* Ca2SnO4 (calcium orthostannate) (space group I4/mmm), 16 GPa: DFT-HSE06 a 3.872 Å, lattice constant c 11.65 Å, crystal density 4.998 g/cc, mean nearest-neighbour (NN) spacing 2.006 Å, average nearest-neighbor distance at the 6-coordinate Sn site 1.959 Å
* WNiRu3 (space group Cm): DFT-r2SCAN a 8.413 Å, unit cell dimension b 3.770 Å, lattice constant c 5.966 Å, crystal density 13.43 g/cc, mean nearest-neighbour (NN) spacing 2.597 Å, angle β between the conventional lattice vectors a and c 134.5 deg